Task: estimate the HSE result for a P atom (bonded to 4 In at 2.55 to 2.56 Å; 2.3 Å into the InP from the interface) in a stack of coherently strained In₀.₅Ga₀.₅As on InP(001) (remark: one small model of the interface; the alloy is an ordered stand-in).
Answer: ground-state intrinsic atomic orbital (IAO) charge on the phosphorus atom -0.32 e